Task: estimate the TASK result for an O vacancy near the interface of monoclinic HfO2(001) on amorphous SiO2 (0.8 Å into the monoclinic HfO2 from interface 2, at a site bonded to 2 Hf) (remark: one site in one model; the same calculation in HSE06 missed its lab check).
Answer: height of the +2/+1 charge-state transition level above the valence band maximum of monoclinic HfO2 3.20 eV, height of the +1/0 charge-state transition level above the valence band maximum of monoclinic HfO2 3.79 eV and height of the 0/-1 charge-state transition level above the valence band maximum of monoclinic HfO2 5.03 eV